bare Co(0001) slab, reaction TiCl4 → TiCl3* + Cl*, 0.84 nm² periodic slab, gas held at 10 Pa | transition-state theory on r2SCAN+rVV10 (remark: this method missed its lab check on sticking probabilities) | Arrhenius activation energy for reaction from the adsorbed state (250 °C): 0.19 eV | log10 of the attempt frequency for reaction from the adsorbed state in s⁻¹ at 250 °C: 12.9 | log10 of the first-order rate constant for reaction of the adsorbed species, in s⁻¹, at 250 °C: 11.1 | log10 of the backward rate constant (s⁻¹) at 250 °C: 10.3 | log10 of the one-way (forward) rate per site in s⁻¹ at 250 °C, with no reverse reaction: 4.2
a-HfO₂ with an OH site density of 6.7 sites/nm², reaction MoCl5 → MoCl4* + Cl* at a full inhibitor layer of acetic acid (bound by AcOH + OH* → C2H3O2* + H2O; 6.7 per nm²), 1.19 nm² periodic slab, gas held at 10 Pa | transition-state theory on optB88-vdW//r2SCAN+rVV10 (remark: not checked against measurements; from a constrained structure, not a true saddle; one patch of a glass that a learned potential made; with estimated vibrations) | Arrhenius activation energy for reaction from the adsorbed state (400 °C): 5.02 eV | log10 of the first-order rate constant for reaction of the adsorbed species, in s⁻¹, at 400 °C: -24.4 | log10 of the reaction probability at 400 °C: -33.6